First-principles data

Hf2Ni3AuAl2 [P3m1]; r2SCAN meta-GGA; aluminum 3p occupation number per atom 2.6; centre of gravity of the occupied Al 3p states with respect to the Fermi energy -3.29 eV
Sr2MgPtO6 [R-3]; r2SCAN meta-GGA; platinum 5d occupation number per atom 7.0; centre of gravity of the occupied Pt 5d states with respect to the Fermi energy -5.38 eV; oxygen 2p occupation number per atom 5.1; centre of gravity of the occupied O 2p states with respect to the Fermi energy -2.53 eV
La2TiIr4Si3 [P-4m2]; r2SCAN meta-GGA; plasma energy 2.91 eV; Fermi velocity vF (rms) 3.58 ×10⁵ m/s; ρ0 × λ 22.0 ×10⁻¹⁶ Ω m²; ωp,min 1.80 eV; maximum Drude plasma frequency 3.34 eV; ρ0λ along the best axis 16.8 ×10⁻¹⁶ Ω m²
LiAg3Ru2O6 [C2/m]; r2SCAN meta-GGA; average spin moment per Ru atom including induced moments 1.99 μB
Y3TiGa12 [P4/mmm]; r2SCAN meta-GGA; V/N 18.2 Å³/atom
K2CeSc2Se6 [C2/m]; r2SCAN+rVV10 shifted to the HSE06 gap; n(0) 2.41; electronic part of the relative permittivity (εel) 5.82; refractive index at a wavelength of 589 nm 2.74; optical anisotropy Δn in the long-wavelength limit 0.304; birefringence value (Δn) at λ = 589 nm 0.566; direct absorption edge (α = 1 μm⁻¹) 2.35 eV
La3Ga4Ge4 [P2/m]; r2SCAN meta-GGA; bare Drude plasma energy 2.46 eV; minimum unscreened ħω_p over polarizations 1.55 eV; lowest bulk plasmon energy 13.89 eV; solar absorptance at zero transmittance 49 %; daylight transmittance of a 10 nm film 20 %; bandwidth of hyperbolic dispersion 0.00 eV
CaLaMg2 [P4/mmm]; r2SCAN meta-GGA; plasma energy 3.43 eV; Fermi velocity vF (rms) 3.87 ×10⁵ m/s; ρ0 × λ 17.7 ×10⁻¹⁶ Ω m²; ωp,min 2.99 eV; maximum Drude plasma frequency 3.64 eV; ρ0λ along the best axis 15.9 ×10⁻¹⁶ Ω m²
Bi2MgO5 [Cmcm]; r2SCAN meta-GGA; bare Drude plasma energy 2.95 eV; minimum unscreened ħω_p over polarizations 0.77 eV; lowest bulk plasmon energy 1.95 eV; spectral width of the transmission window above the plasmon 0.37 eV; solar absorptance at zero transmittance 68 %; daylight transmittance of a 10 nm film 89 %
Cs3Ge2I4Cl3 [Imm2]; r2SCAN+rVV10; calculated lowest direct energy gap with spin–orbit effects 0.97 eV
InSiTe3 [P-31m]; r2SCAN+rVV10 shifted to the HSE06 gap; calculated absorption edge offset above Eg 0.63 eV; direct absorption edge (α = 10 μm⁻¹) 1.82 eV; α_dir(589 nm) 22 per μm; ideal solar cell efficiency η (thickness L = 0.5 μm, direct absorption) 17.5 %
Na3CoMn3S8 [R-3m]; r2SCAN meta-GGA; sodium electric field gradient (Vzz) -0.79 ×10²¹ V/m²; EFG asymmetry parameter η at the Na site 0.32; magnitude of CQ(Na) 1.99 MHz; highest Na NQR frequency 1.01 MHz; cobalt electric field gradient (Vzz) -0.47 ×10²¹ V/m²; EFG asymmetry parameter η at the Co site 0.18